Simulation summary

monoclinic Ba2S4Sn(10-1) (#14), terminated by 2 S, with S beneath
functional: r2SCAN+rVV10
surface energy γ: 0.5 J/m²